- clean Cu(100) surface, reaction HfCp(NMe2)3 → Hf(C5H5)(NMe2)2* + NMe2* (HfCp(NMe2)3 = (cyclopentadienyl)tris(dimethylamido)hafnium), 1.01 nm² cell, gas at 10 Pa: transition-state theory on r2SCAN+rVV10 (remark: this method missed its lab check on sticking probabilities; crowded by its periodic images; the adsorbed molecule has a nearly broken bond; the product can fall back, so it assumes a further step that takes 1 s) log10 of the site-normalised net rate (s⁻¹) at 150 °C, parallel reactions not considered 0.1, log10 of the site-normalised net rate (s⁻¹) at 250 °C, parallel reactions not considered -0.2, log10 of the site-normalised net rate (s⁻¹) at 350 °C, parallel reactions not considered -0.7, log10 of the site-normalised net rate (s⁻¹) at 450 °C, parallel reactions not considered -2.7
- β-Si3N4(0001) with 6.0 OH and 6.0 NH per nm², carrying the product of O-H* + Mo(PhEt)2 → O-Mo(PhEt)(PhEt·H)*, reaction Mo(PhEt)(PhEt·H)* + H2 → MoH(PhEt)(PhEt·H)* + H* (with that H on an atom that held the fragment), 1.50 nm² cell, gas at 10 Pa: transition-state theory on ωB97M-V//r2SCAN+rVV10 (remark: not checked against measurements; a by-product's leaving isn't counted; a lower path may exist; a product has no bond to the surface, and might desorb; other bonds change too; the product can fall back, so it assumes a further step that takes 1 s; the reference surface relaxed to a lower form; the slab has a lower form; the surface rearranged as it relaxed) log10 of the site-normalised net rate (s⁻¹) at 150 °C, parallel reactions not considered -9.5, log10 of the site-normalised net rate (s⁻¹) at 250 °C, parallel reactions not considered -7.2, log10 of the site-normalised net rate (s⁻¹) at 350 °C, parallel reactions not considered -7.0, log10 of the site-normalised net rate (s⁻¹) at 450 °C, parallel reactions not considered -7.5